Simulation summary

According to GGA-PBEsol, HfO2:Sc (Pca2₁, 12.5% cation-site substitution, 3.12% of O sites vacant for charge balance) (zero external stress, one Hf28Sc4O62 SQS supercell, one domain, index 1 for the long axis and 3 for the polar axis, pointing along P relative to fluorite) (remark: not checked against measurements) has a 33 component of the piezoelectric stress tensor e of -0.90 C/m², a 31 component of the piezoelectric stress tensor e of -0.86 C/m², a 32 component of the piezoelectric stress tensor e of -0.98 C/m², a 15 component of the piezoelectric stress tensor e of -0.07 C/m² and a 24 component of the piezoelectric stress tensor e of 0.61 C/m². According to PBE0-D3(BJ)//ωB97X-D3(BJ), the AlCl⁺ + NH2 + 2e⁻ channel in electron ionization of gas-phase AlCl(NH2) (remark: not checked against measurements) has a thermochemical threshold Eth(0 K) of 11.65 eV. At the HSE06 on r²SCAN geometries level, an O atom (bonded to 3 In and 1 Ga; 3.35 Å from the defect) at an O vacancy holding one H (charge -1; as H on metal; the missing O was bonded to 2 In and 1 Ga; nearest metals In at 2.0 Å, In at 2.0 Å, In at 3.4 Å, In at 3.4 Å and In at 3.5 Å) in a-InGaO (In:Ga = 3:1) (remark: such values missed their lab check; a learned potential made the glass; metals trap two of the electrons, and in HSE06 such forms are almost never as stable as charge +1) shows a NQCC C_Q for ¹⁷O of 1.93 MHz. At the rev-vdW-DF2 level, Al(CH3)2F adsorbed on Al-terminated RuAl(100) (remark: this method missed its lab check on binding energies) shows a Gibbs free energy change on adsorption (harmonic) at 200 °C and 10 Pa of -0.46 eV, a Gibbs free energy change on adsorption (harmonic) at 300 °C and 10 Pa of -0.17 eV and a Gibbs free energy change on adsorption (harmonic) at 400 °C and 10 Pa of 0.12 eV.